First-principles data

Within DFT-r2SCAN, La14AlSn (P4/mmm) is found to have a net spin moment of 0.00 μ_B/atom.
Within DFT-r2SCAN, NiPtZn (Cm, monoclinic) is found to have a formation energy of -0.36 eV/atom.